r2SCAN+rVV10 run on monoclinic Sn8TeSe7 (space group Cm), fixed Sn8TeS7 cell finished: calculated minimum vertical band gap = 0.672 eV
HSE06 run on orthorhombic GaRe5 (space group Cmmm) (remark: doubtful: it includes the strain energy of another functional's geometry) finished: E_form = 0.16 eV/atom
WC run on orthorhombic V2Mg3O8 (space group Cmce) (remark: doubtful: it includes the strain energy of another functional's geometry) finished: E_form = -2.73 eV/atom
LAK run on cubic NbB12 (space group Fm-3m) finished: E_form = -0.04 eV/atom